Computed values

Formula & Method & Remark & ΔEr (each adsorbed species calculated separately) [eV] \\
\hline
decomposition of adsorbed SiH3OCH(CH2N(CH3)2)(CH3) to adsorbed SiH2OCH(CH2N(CH3)2)(CH3) and adsorbed H over the Ni/Si-terminated (111) surface of NiSi & RPBE//rev-vdW-DF2 & not checked against measurements & -0.89 \\